Computed values

According to r2SCAN meta-GGA, Mo at the Σ11 (113)[11̄0] symmetric tilt grain boundary of fcc Rh (most compressed Rh substitutional site, solute coverage 1/0.84 nm⁻²) (remark: this method missed its lab check) has a dopant or impurity segregation energy, bulk Rh substitutional site as zero (negative if trapped) of 0.03 eV.